Al(CH3)2 adsorbed on Ru(10-11) | rev-vdW-DF2 (remark: some starts fell apart, so it may be short-lived) | net Bader charge on the adsorbate 0.78 e | work function change on adsorption (one adsorbate per 0.93 nm²) -0.42 eV | highest harmonic wavenumber of the adsorbate 3017 cm-1